A neutral Ge vacancy (next to 1 C) in Ge4Si3C3 in Cm (30-atom cell) was studied in r2SCAN meta-GGA (remark: doubtful: the cell's symmetry or starting geometry may have kept it from a lower structure), where its mean outward shift of the defect site's first shell of neighbours equals 0.262 Å and its largest shift of a host atom equals 0.486 Å.
the Au8Ge (110) surface in I4/mmm (film thickness 18.5 Å) was studied in DFT-LDA, where its density of states within about 0.2 eV of the Fermi level equals 0.349 states/eV per atom.
Within HSE06 hybrid DFT, the (100) surface of GdCuO3 in Pnma (12.5 Å film) is found to have a largest spin moment on one atom of 6.942 μB.
Within HSE06 hybrid DFT, neutral Vac(Al) (site 4 of 4) in Al8HfSc3 in Cm (36-atom cell, μi = μi(pure element)) (remark: doubtful: it includes the strain energy of another functional's geometry) is found to have a formation energy of 2.19 eV.
A neutral Ni vacancy in Mo6PtNi in P4/mmm (32-atom cell) was studied in HSE06 hybrid DFT, where its density of states within about 0.4 eV of the Fermi level equals 0.697 states/eV per atom.
CoK2CsO2 in I4/mmm was studied in HSE06 hybrid DFT, where its calculated widest gap near the Fermi level equals 2.501 eV, its calculated gap between filled and empty levels equals 2.501 eV and its largest spin moment on one atom equals 1.862 μB.
Neutral Ga(In) in ordered In0.4Ga0.6As0.8Sb0.2 in I-4m2 (30-atom cell, μi = μi(pure element)) was studied in PET-OMAD-S (machine-learned potential), where its formation energy equals -0.23 eV.
Within mBEEF, neutral Te(Sc) (12-fold site) in Sc5Te4 in I4/m (27 atoms per supercell) is found to have a density of states within about 0.4 eV of the Fermi level of 0.922 states/eV per atom.